GGA-PBE gives NaCl-type SrTe (110) (4.7 Å slab) an ionization potential of 4.14 eV.

revPBE predicts that a sheet of Sn2GeBi3Sb3Se12 (remark: doubtful) has an ionization potential of 5.30 eV.

HSE06@PBE gives TlBS3 (010) [P2_1/c, No. 14] (11.8 Å slab) an ionization potential of 5.34 eV.

HSE06@PBE predicts that ordered In0.5Al0.5YN2 (11-20) [P3m1, No. 156] (7.2 Å slab) has an ionization potential of 4.55 eV.

rSCAN gives the (100) surface of GaB2N3 [Imm2] (8.2 Å film) an ionization potential of 6.07 eV.

optB88-vdW gives ordered Mg0.5Zn0.5S0.75Se0.25 (11-20) [P3m1, No. 156] (9.9 Å slab) an ionization potential of 6.02 eV.

GGA-PBEsol predicts that ordered In0.4Al0.6P0.4As0.6 (11-20) [R3m, No. 160] (6.1 Å slab) has an ionization potential of 5.35 eV.

GGA-PBEsol predicts that β-Mg2Si (111) (11.0 Å slab) has an ionization potential of 3.37 eV.

GGA-PBEsol predicts that ordered Hf0.5Ti0.5CoSb (11-20) [R3m, No. 160] (8.4 Å slab) has an ionization potential of 4.25 eV.

PBE+D3(BJ) predicts that a (0001) slab of akimotoite (MgSiO3) [R-3, No. 148] (4.6 Å slab) has an ionization potential of 4.60 eV.

rev-vdW-DF2 gives an isolated sheet of InSb3Se3Te3 (remark: doubtful) an ionization potential of 5.40 eV.

HSE06 gives the (11-20) surface of In3P2As [P3m1] (6.3 Å film) an ionization potential of 5.48 eV.

r2SCAN+rVV10 gives a sheet of ZrSnS4 [P2/m] (2 layers) an ionization potential of 6.89 eV.

r²SCAN gives the (110) surface of HfS2 [I-42d] (5.8 Å film) (remark: doubtful: the cells may differ in a second way, such as a distortion that only some of them made, so their differences needn't come from the stated change) an ionization potential of 6.79 eV.

LDA gives an isolated sheet of berndtite (SnS2) [P-3m1, No. 164] (3 layers thick) an ionization potential of 6.64 eV. In the lab, SnS2 (P-3m1) shows an ionisation energy of 6.54 eV.

GGA-PBEsol predicts that Si5C (100) [I-4m2, No. 119] (H-capped slab of thickness 7.1 Å) has an ionization potential of 4.03 eV.

GGA-PBE predicts that Si2CGe (100) [Pmn2_1, No. 31] (10.1 Å slab) has an ionization potential of 4.85 eV.

rSCAN predicts that 3C-SiC (110) (H-capped slab of thickness 18.6 Å) has an ionization potential of 5.31 eV.

GGA-PBEsol gives the (101) surface of PtS [P42/mmc] (18.1 Å film) an ionization potential of 5.40 eV.

LDA gives the (001) surface of tetragonal scheelite BiVO4 [I41/a] (8.7 Å film) an ionization potential of 7.48 eV.

PBEsol+D3(BJ) predicts that an isolated sheet of CdI2-type SnSe2 (layer number N = 1) has an ionization potential of 5.99 eV.

GGA-PBE predicts that a (001) slab of iron pyrite (FeS2) (5.3 Å slab) (remark: doubtful) has an ionization potential of 4.51 eV.

LDA predicts that a (010) slab of cotunnite (PbCl2) [Pnma, No. 62] (9.0 Å slab) has an ionization potential of 6.95 eV.

HSE06@PBE gives the (11-20) surface of CdMgSSe [R3m] (8.3 Å film) an ionization potential of 6.67 eV.